NiZn2O4 (space group Imma), -1.5% biaxial strain in the (010) plane by PBEsol → volume per atom 10 Å³/atom
rhombohedral Zr₇C₃N₄ (space group R3̄m), -0.5% strain applied along the [112̄0] axis by PET-MAD-S 1.6 (machine-learned potential) → energy difference ΔE with respect to the unstrained lattice 0.388 meV/atom, uniaxial tensile stress (negative in compression) -1.858 GPa
KTl2TaSe4 (space group I-42m) by rVV10 → electron band mass 1.06 m_e
orthorhombic Ge₃SeTe₂ (space group Immm) by evGW@r2SCAN (remark: doubtful: the gap is so narrow that the bands may be crossed or inverted) → calculated smallest direct gap 0.106 eV
CmPd3 (space group Pm-3m), +3% uniaxial strain along [110], other dimensions held by PBEsol → calculated energy band gap 0.0 eV
18R-ZnS (space group R3m) by PBEsol → median optical transition energy 6.153 eV
M-Nb2O5 (space group I4/mmm), +2% uniaxial strain along [110] by AM05 → calculated energy band gap 2.0 eV; vs measured: Nb2O5 (phase not stated): band gap 3.4 eV (n-type)
LiTiIrSn (space group F-43m) by r²SCAN → c44 100.0 GPa, VRH Poisson's ratio 0.295, isotropic aggregate VP 5.090 km/s, transverse acoustic velocity vT in polycrystalline form 2.743 km/s, θD from the mean sound velocity 365.8 K
monoclinic Zr₂TaTe₆ (space group C2/m) by r2SCAN+rVV10 (remark: doubtful: it includes the strain energy of another functional's geometry) → formation energy from the elements -0.8 eV/atom
monoclinic Pt₃Si, -1% biaxial strain parallel to (100) by TM → average DOS within approximately ±0.2 eV of the Fermi level 0.217 states/eV per atom
tetragonal MgZn₄STe₄ (space group I4̄m2) by SevenNet-l3i5 (machine-learned potential) → modulus of rigidity (Hill average) 19.77 GPa, Hill Young's modulus EH 52.00 GPa, c11 77.94 GPa, c12 22.48 GPa, c13 39.21 GPa, c33 63.48 GPa
orthorhombic Os₂Fe₄GaSn (space group Amm2), +2.4% biaxial (010) strain at constant perpendicular cell length by LAK → net magnetization 1.6 μB per atom
hexagonal Zr₃PtNiAgAl₃ (space group P6̄2c) by MACE-MPA-0 (machine-learned potential) → bulk elastic modulus 133 GPa
trigonal PbZn₇O₈ (space group P3m1) by PBEsol → hole eff. mass (directional harmonic avg.) 2.317 m_e
LaMnAl6 (space group P4/mmm), spins alternating (001) planes by r²SCAN → average DOS within approximately ±0.4 eV of the Fermi level 0.350 states/eV per atom, largest local magnetic moment (spin contribution) 3.044 μB, energy relative to the FM-initialized state 18.13 meV per Mn atom
cubic HfMnIr₂ (space group Fm3̄m) by r²SCAN → average DOS within approximately ±0.2 eV of the Fermi level 0.235 states/eV per atom, average electron speed at the Fermi level 4.513 10⁵ m/s, spin polarization near the Fermi level 76.31 %, modulus of rigidity (Hill average) 68.76 GPa, Hill Young's modulus EH 186.6 GPa, c11 253.7 GPa